- bare Rh(111), ordered monolayer of the sulfonic acid C4H10O3S (R-SO3H → RSO3* + ½ H2, R = butyl), 4.6 molecules per nm², 2 per cell: r2SCAN+rVV10 on rev-vdW-DF2 geometries (remark: not checked against measurements) SAM formation energy per molecule vs the unfunctionalized surface and gas-phase precursor (negative if exothermic) -1.72 eV, bare-surface work function Φ0 5.25 eV
- hexagonal La2O3 [P-3m1], Hf on La's site next to Sr on La's site, in its lowest form at each charge: HSE06 (remark: not checked against measurements) (0/-) CTL above the VBM 4.81 eV, pressure coefficient of ε(0/-1) − EV 21 meV/GPa, shift per unit pressure of the (0/-1) trap depth measured from the conduction band edge, EC − ET -15 meV/GPa
- rutile GeO2, gallium replacing germanium, charge 0, spin 1/2, about Cs symmetry, nucleus: O with 3 Ge at 1.87 to 1.93 Å, 2.6 Å from the atom with the most spin, mean of 2 alike: PBEsol on HSE06 geometries ¹⁷O Fermi contact term -1.28 MHz, ¹⁷O anisotropic HFCC A_aniso (A∥ = A_iso + 2A_aniso) -5.51 MHz, electric quadrupole interaction constant eQV_zz/h of O-17 7.21 MHz, ∫(ρ↑ − ρ↓) dV over the atom's Voronoi cell 0.032 electrons
- OH + H on Si(100)-(2×1), one each per dimer, OH same-side along the row, recoil ejection of SiH from the surface, SiH with 3 Si-Si bonds to the surface given a translational kick straight out along the normal, its Si starting 2.04 Å under the highest atom, in a 1.18 nm² cell at 0 K: r²SCAN (remark: this method missed its lab check on differences between elements' cohesive energies) unrelaxed removal energy of neutral SiH (all atoms fixed) 6.97 eV
- amorphous InGaZnO_x (In/Ga/Zn molar ratio 3/2/1), In atom (bonded to 6 O; 3.45 Å from the defect) at an O vacancy holding one H (charge -1; as H on metal; the missing O was bonded to 2 In and 2 Ga; nearest metals Ga at 1.7 Å, Ga at 1.9 Å, In at 2.9 Å, In at 3.4 Å and In at 3.4 Å): r²SCAN (remark: not checked against measurements; a learned potential made the glass; it may ionize in a larger cell; metals trap two of the electrons, and in HSE06 such forms are almost never as stable as charge +1; includes a lasting rearrangement of the glass; without the cell's charged background, about 0.2 eV higher per unit of positive charge; with the core hole its sign may differ) initial-state In 1s core-level binding energy shift relative to the In average in the defect-free film -0.28 eV, In 1s binding energy shift without final-state effects, relative to the same atom in the absence of the defect 0.09 eV
- amorphous SiO2 with a surface OH density of 4.1 nm⁻², band of the antisymmetric C-H stretch of CH3 bonded to N (the lower in wavenumber of 2 such; 2 modes per cell) at the reacting site before the step (O)2Hf(NEtMe)2* + H2O → (O)2Hf(NEtMe)(OH)* + HNEtMe (earlier: Hf(NEtMe)4 binds at O-H and loses NEtMe as HNEtMe, then the grafted group loses NEtMe as HNEtMe to another O-H), cell area 1.5 nm²: r2SCAN+rVV10 (remark: one small patch, and a learned potential made the glass) average length of the bonds undergoing the stretching vibration 1.100 Å, longitudinal Cartesian force constant between the bonded atoms 27.7 eV/Å²
- wurtzite GaN [P63mc], Ca on Ga's site next to P on N's site, net spin 0 μB at charge +1 and 1 μB at charge 0, in a metastable form at charge 0: r²SCAN (remark: one vibration describes it poorly; from an extrapolated curve; such values missed their lab check) Huang–Rhys factor on the q = +1 potential energy surface, starting from the q = 0 structure 41, Huang–Rhys factor on the q = 0 potential energy surface, starting from the q = +1 structure 94
- hydroxylated monoclinic HfO2(001) (bridging OH density 7.6 nm⁻²), band of the O-H stretch of hydrogen-bonded OH bonded to two Hf (the higher in wavenumber of 2 such; one mode per cell) at the reacting site after the step O-H* + MoO2Cl2 → O-MoO2Cl* + HCl, cell area 1.1 nm²: GGA-PBEsol (remark: the product may have lower forms) average length of the bonds undergoing the stretching vibration 1.009 Å
- transition state for inward diffusion of O at NiAl(110) with mixed Al/Ni termination, adsorbed oxygen at 5.7 atoms per nm² (4 per cell), only the most loosely bound atom going subsurface, between its most favorable sites on the surface and at most 2.15 Å below it: rev-vdW-DF2 (remark: the saddle leads to a state with another adatom moved) z(O) − z(top atoms of clean surface) -0.44 Å, nearest-neighbor O–Al distance 1.81 Å, nearest-neighbor O–Ni distance 1.92 Å, distance d_O–O to the nearest neighbouring O of the overlayer 2.59 Å
- HfAl2O5 glass, one Ar atom: rev-vdW-DF2 on r2SCAN+rVV10 geometries (remark: not checked against measurements; a learned potential made the glass; in some cells counted from a lower form of the glass) E(host + gas) − E(host) − E(free gas) at the most stable site (median of 5 cells) 1.65 eV
- InGaZnO4 [P2/m, monoclinic], manganese replacing gallium, Ga and Zn ordered in rows, charge -1, spin 5/2, about Cs symmetry, nucleus: Mn with 5 O at 2.06 to 2.27 Å, part of the defect and with the most spin: r2SCAN on HSE06 geometries ∫(ρ↑ − ρ↓) dV over the atom's Voronoi cell 4.572 electrons
- amorphous InGaZnO_x (In/Ga/Zn molar ratio 10/1/1), O atom (neighbours Zn at 1.96 Å (which has 4 O), In at 2.15 Å (5 O), In at 2.27 Å (6 O), In at 2.33 Å (6 O); 2.14 Å from the defect) at an O vacancy (charge +2; the missing O was bonded to 2 In and 2 Zn; nearest metals Zn at 2.2 Å, In at 2.3 Å, In at 2.5 Å, Zn at 2.5 Å and In at 3.4 Å), 1 eV line broadening, absolute energy scale set by the measured peak of ZnO: LAK with a full core hole on r2SCAN geometries (remark: not checked against measurements; a learned potential made the glass) oxygen K-edge photoabsorption cross section at peak 1 of 4 0.76 Mb, peak absorption cross section at the oxygen K edge (2nd peak out of 4) 0.71 Mb, O K-edge XANES intensity at the top of peak 3 of 4 (as a cross section) 0.76 Mb, σ_peak (O K-edge, peak 4 of 4) 0.68 Mb